Computed values

At the r²SCAN shifted to the HSE06 gap level, orthorhombic CdCaNa2As2 (space group Pmc21, orthorhombic) shows a refractive index at 589 nm (along a) of 3.63, a refractive index at 589 nm (along b) of 3.52 and a refractive index at 589 nm (along c) of 3.54.